Computed values

[a mean-field microkinetic model on RPBE//rev-vdW-DF2 (worse than guessing on published processes)] Mo growth on Mo(110) by thermal ALD, half-cycle A: MoCl4, half-cycle B: (CH3)3CNH2, doses: 10 Pa for 2 s then 100 Pa for 10 s, with 5 s purges (remark: this model missed its lab check; etching; that may be false, as this functional puts deposition too far uphill; etching may be this functional's error): net growth per cycle of molybdenum at a deposition temperature of 400 °C = -1.9 atoms/nm²
[a mean-field microkinetic model on rev-vdW-DF2 (worse than guessing on published processes)] thermal ALD of Mo3Si on Si-terminated Mo3Si(110) from Mo((CH3)3CN)2(N(CH3)2)2, then SiH3Cl, doses: 10 Pa for 2 s then 100 Pa for 10 s, with 5 s purges (remark: this model missed its lab check; growth from the precursor alone may be false; the model has no sink for the precursor's carbon, so any that stays limits growth; some by-products' volatility is assumed; saturation is unsure, as dense layers rebuild the surface; unlimited, CVD-like growth from an endless supply of gas, off the film's composition, with solid Si3N4 favoured; the precursor alone deposits more if its residues can form a compound): net growth per cycle of molybdenum at a deposition temperature of 300 °C = 1.0 atoms/nm², net growth per cycle of silicon at a deposition temperature of 300 °C = 2.0 atoms/nm²
[a mean-field microkinetic model on RPBE//rev-vdW-DF2 (worse than guessing on published processes)] thermal ALD of MoSi2 on Si-terminated tetragonal MoSi2(112) from MoCl5, then Si3H8, doses: 10 Pa for 2 s then 100 Pa for 10 s, with 5 s purges (remark: this model missed its lab check; some by-products' volatility is assumed; saturation is unsure, as dense layers rebuild the surface; no growth of MoSi2, with solid MoCl2 favoured; that may be false, as this functional puts deposition too far uphill): net growth per cycle of molybdenum at a deposition temperature of 100 °C = -0.011 atoms/nm², net growth per cycle of silicon at a deposition temperature of 100 °C = -0.023 atoms/nm²